First-principles data

At the PBEsol level, Ni6SnSe2(100) surface in I4mm, #107 (7.3 Å film) shows an average DOS within approximately ±0.2 eV of the Fermi level of 0.797 states/eV per atom.
At the r2SCAN+D3(BJ) level, Al2BP3(100) surface in Imm2, #44 (3.6 Å film) shows a calculated E_g (direct) of 2.245 eV.
At the PET-OMat-S (machine-learned potential) level, a K dopant on a Rb site in RbCu2VS4 in Ama2, #40 (1 in 4) shows a substitution energy E_sub of 0.11 eV.
According to PBEsol, Rb2CdZn2S4(010) surface in C2/m, #12 (7.7 Å film) has a γ_surf of 0.51 J/m².